| formula | space group | case | method | remark | result |
|---|---|---|---|---|---|
| the gas-phase ion-pair formation e⁻ + SiH3(nBu) → SiH2(nBu)⁺ + H⁻ + e⁻ | - | - | ωB97M-V//ωB97X-D3(BJ) | not checked against measurements | thermodynamic threshold energy at 0 K 9.73 eV |
| gaseous PtF2 | - | name: platinum difluoride | ωB97X-D3(BJ) | - | centre-to-ligand Pt–F distance 1.836 angstrom; F-Pt-F bond angle 180 ° |
| SiH2Br* → SiH2* + Br* on the Si-terminated Mo3Si(110) surface | - | - | rev-vdW-DF2 | not checked against measurements | ΔE_rxn (species adsorbed separately) -0.20 eV |
| a-InGaZnO4 model prepared by cooling at 270 K/ps | - | O atom (bonded to 2 Ga and 1 Zn; 3.63 Å from the defect) at an O vacancy holding one H (charge -1; as H on metal; the missing O was bonded to 2 In, 1 Ga and 1 Zn; nearest metals In at 1.9 Å, Ga at 1.9 Å, Zn at 2.0 Å, In at 2.7 Å and Ga at 3.6 Å) | DFT (r2SCAN) | not checked against measurements; a learned potential made the glass; it may ionize in a larger cell; metals trap two of the electrons, and in HSE06 such forms are almost never as stable as charge +1; without the cell's charged background, about 0.2 eV higher per unit of positive charge; with the core hole its sign may differ | initial-state O 1s core-level binding energy shift relative to the O average in the defect-free film 0.13 eV; initial-state O 1s core-level binding energy shift relative to the same atom in the defect-free structure -0.13 eV |
| InP | F-43m | Y on In's site at the coherent twin boundary on (111), a rotation twin, charge 0 | r2SCAN (VASP) | not checked against measurements | segregation energy at the site closest to the fault plane (negative = bound) -0.045 eV; E_seg at the most stable site near the fault, negative for binding -0.052 eV; change in the fault energy per 1% of sites (of the In sites, estimated for a dilute random solution) -1.0 mJ/m² |
| (20-23) twin interface in TaN (WC type) | - | - | RPBE | not checked against measurements; a lower structure may exist; the cut leaves faces that lie above the crystal's plain ones | work of separation of the interface 3.62 J/m2 |
| solid C9H27B3N6 (SMILES CN(C)B1N(C)B(N(C)C)N(C)B(N(C)C)N1C) | - | molecular solid, P-1, 2 f.u. per primitive cell | PBE0-D4//rev-vdW-DF2 | the same calculation in rev-vdW-DF2 missed its lab check on differences between like compounds | energy of sublimation in the static-lattice approximation 96.5 kJ mol⁻¹; estimated sublimation enthalpy ΔH_sub at 298 K (static ΔE_sub − 2RT) 91.5 kJ mol⁻¹; van der Waals (D4) contribution to the static-lattice sublimation energy 112.6 kJ mol⁻¹ |
| OH-functionalized amorphous SiO2 at 4.1 OH/nm² | - | etch step (*O)2SiF2 + HF(g) + iPrOH(g) → (*O)SiF3 + *OH + CH3(CH(CH3)(OH))(g) (HF breaking the Si-O back bond, with iPrOH as the proton's relay; once the site has reacted with 1 HF), site: Si, initial bonds: F 1.57 Å, F 1.58 Å, O 1.60 Å, O 1.61 Å, bond broken: 1.61 Å, cell area: 1.45 nm² | HSE06-D3(BJ)//r2SCAN+rVV10 | not checked against measurements; one patch of a glass that a learned potential made; one site of one small amorphous model; the surface is metastable, as it has a lower form | total adsorption energy of the two co-adsorbed reactants (negative for exothermic adsorption) -1.50 eV; E_rxn (non-interacting products minus non-interacting reactants) -0.55 eV; reaction energy before product desorption (relative to isolated reactants) -1.25 eV; desorption energy E_des of the volatile product 0.70 eV |
| diamond cubic Si | - | Sn–Zn complex (Sn_Si–Zn_Si), charge 0, atom: Si with 1 Zn at 2.31 Å and 3 Si at 2.34 to 2.36 Å, 2.3 Å from the defect | r2SCAN ΔSCF | such values missed their lab check; one k-point can split like atoms by about 0.3 eV; the frozen core may make Si's shifts 10 to 20% too large | Si 2p core-level shift relative to the perfect crystal -0.67 eV; initial-state component of the silicon 2p XPS chemical shift, referenced to the defect-free host -0.61 eV; screening contribution to the Si 2p binding-energy shift with respect to the pristine crystal -0.06 eV |
| WC | P-6m2, hexagonal | WC-type, (10-10)[-12-10] shear, other stress components relaxed | DFT (r2SCAN) | - | true shear stress τ at γ = 1.4% 3.45 GPa; true shear stress τ at γ = 3.5% 8.70 GPa; true shear stress τ at γ = 7% 17.0 GPa; true shear stress τ at γ = 10.5% 25.1 GPa; true shear stress τ at γ = 14% 32.1 GPa; true shear stress τ at γ = 17.5% 37.5 GPa |
| reaction AlH* → Al* + H* on Al-terminated θ-CuAl2(001) | - | - | harmonic transition-state theory on optB88-vdW//rev-vdW-DF2 | the same calculation in rev-vdW-DF2 missed its lab check on barriers | log10 of the forward rate constant in s⁻¹ at 200 °C 9.1; log10 of the forward rate constant in s⁻¹ at 300 °C 9.8; log10 of the forward rate constant in s⁻¹ at 400 °C 10.4; 300 °C reverse rate constant per site at unit coverages, log10(k/s⁻¹) 9.6 |
| AlN | P6_3mc, hexagonal | TED, Burgers vector 1/3⟨11-20⟩, line along [0001], glide plane (1-100), core structure: open 10 ring, dipole array with cores 18 Å apart | DFT (r2SCAN) | not checked against measurements; microscopy shows another core structure | θ_min (dislocation core) 91 °; largest bond angle in the core 131 ° |
| an isolated pair of neutral Al and Pd atoms | - | lowest electronic state found, spin-unrestricted | scalar-relativistic r2SCAN | - | net unpaired electron count at an internuclear distance of 1.8 Å 1; net unpaired electron count at an internuclear distance of 2 Å 1 |
| CoSi2 | Fm-3m | free-standing 3.07 nm thick (111) film, 30 atomic layers, both faces Si-terminated and cut 0.77 Å above the next Co layer, with 8.2 N atoms/nm² adsorbed in an ordered layer on the top face, 300 K, current along [10-1] | PBEsol on rescaled r2SCAN geometries | not checked against measurements | conductance per unit width in the ballistic limit 27.6 G₀/nm; area-normalized ballistic conductance 0.698 ×10¹⁵ S/m²; ratio of ballistic conductance per cross-sectional area to that of the bulk 0.868; conductivity relative to bulk at the same constant relaxation time 0.659; fraction of the adsorbate-free film's ballistic conductance along the same lattice direction 0.922 |
| monoclinic HfO2 | P21/c | Al on Hf's site next to interstitial H, net spin 1 μB at charge -1 and 0 μB at charge -2, in a metastable form at charge -1 | DD-r2SCAN | one charge is never the lowest (negative U); it has rearranged away from the named sites | E(2−/−) - E_VBM 3.26 eV; E_CBM - E(2−/−) 3.32 eV |
| (110) slab in vacuum with 10 cation layers cleaved from bulk rock-salt MgO (space group Fm-3m) | - | 2×2 slab model with a 50 Å² cross section, 2 HCl added to each of its two faces | one-shot HSE06 on r2SCAN+rVV10 orbitals and geometries | not checked against measurements; sensitive to the arrangement of H | ionization potential change ΔI compared with the bare slab (bulk valence band top to vacuum level, both faces averaged) 2.17 eV |